r2SCAN run on BaPr2ZnS5 (I4/mcm) finished: average atomic basin volume of barium from Bader analysis = 26.5 Å^3, average atomic basin volume of praseodymium from Bader analysis = 19.1 Å^3, average atomic basin volume of zinc from Bader analysis = 12.3 Å^3, average atomic basin volume of sulfur from Bader analysis = 27.7 Å^3